First-principles data

evGW0@PBEsol predicts that Sc5GaN6 in C2/m has a calculated band gap of 1.61 eV. MACE-MPA-0 (machine-learned potential) predicts that InSbSTe2 in Imm2 has a formation energy of -0.12 eV per atom.